First-principles data

PBE0-D3(BJ) gives the gas-phase reaction MoO2(iPr-amd)2 → MoO(iPr-amd)2 + O (iPr-amd: N,N'-diisopropylacetamidinato) a Mo-L bond length in the reactant (L = leaving ligand, bound through O) of 1.686 Å, a total Wiberg-Mayer bond order to the dissociating ligand of 1.79, a compliance-based force constant of the bond that breaks of 771 N/m, a Bader fragment charge of the leaving ligand before dissociation of -0.86 e and an electronic bond dissociation energy without fragment relaxation of 675 kJ mol⁻¹.
PBE0-D3(BJ) predicts that the gas-phase reaction MoOF3 → MoF3 + O has a Mo-L bond length in the reactant (L = leaving ligand, bound through O) of 1.646 Å, a total Wiberg-Mayer bond order to the dissociating ligand of 2.01, a compliance-based force constant of the bond that breaks of 929 N/m, a Bader fragment charge of the leaving ligand before dissociation of -0.78 e and an electronic bond dissociation energy without fragment relaxation of 643 kJ mol⁻¹.
PBE0-D3(BJ) predicts that the gas-phase reaction Mo(OH)5 → Mo(OH)4 + OH has a Mo-L bond length in the reactant (L = leaving ligand, bound through O) of 1.904 Å, a total Wiberg-Mayer bond order to the dissociating ligand of 0.89, a compliance-based force constant of the bond that breaks of 337 N/m, a Bader fragment charge of the leaving ligand before dissociation of -0.53 e and an electronic bond dissociation energy without fragment relaxation of 403 kJ mol⁻¹.
PBE0-D3(BJ) gives the gas-phase reaction Mo(OiPr)5 → Mo(OiPr)4 + OiPr a Mo-L bond length in the reactant (L = leaving ligand, bound through O) of 1.928 Å, a total Wiberg-Mayer bond order to the dissociating ligand of 0.79, a compliance-based force constant of the bond that breaks of 299 N/m, a Bader fragment charge of the leaving ligand before dissociation of -0.55 e and an electronic bond dissociation energy without fragment relaxation of 367 kJ mol⁻¹.
PBE0-D3(BJ) predicts that the gas-phase reaction Mo(OEt)5 → Mo(OEt)4 + OEt has a Mo-L bond length in the reactant (L = leaving ligand, bound through O) of 1.926 Å, a total Wiberg-Mayer bond order to the dissociating ligand of 0.80, a compliance-based force constant of the bond that breaks of 304 N/m, a Bader fragment charge of the leaving ligand before dissociation of -0.55 e and an electronic bond dissociation energy without fragment relaxation of 359 kJ mol⁻¹.
PBE0-D3(BJ) gives the gas-phase reaction Mo(OtBu)5 → Mo(OtBu)4 + OtBu a Mo-L bond length in the reactant (L = leaving ligand, bound through O) of 1.931 Å, a total Wiberg-Mayer bond order to the dissociating ligand of 0.79, a compliance-based force constant of the bond that breaks of 284 N/m, a Bader fragment charge of the leaving ligand before dissociation of -0.56 e and an electronic bond dissociation energy without fragment relaxation of 385 kJ mol⁻¹.
PBE0-D3(BJ) predicts that the gas-phase reaction Mo(OEt)6 → Mo(OEt)5 + OEt has a Mo-L bond length in the reactant (L = leaving ligand, bound through O) of 1.899 Å, a total Wiberg-Mayer bond order to the dissociating ligand of 0.82, a compliance-based force constant of the bond that breaks of 290 N/m, a Bader fragment charge of the leaving ligand before dissociation of -0.50 e and an electronic bond dissociation energy without fragment relaxation of 347 kJ mol⁻¹.
PBE0-D3(BJ) predicts that the gas-phase reaction MoF5(OEt) → MoF5 + OEt has a Mo-L bond length in the reactant (L = leaving ligand, bound through O) of 1.793 Å, a total Wiberg-Mayer bond order to the dissociating ligand of 1.17, a compliance-based force constant of the bond that breaks of 497 N/m, a Bader fragment charge of the leaving ligand before dissociation of -0.28 e and an electronic bond dissociation energy without fragment relaxation of 385 kJ mol⁻¹.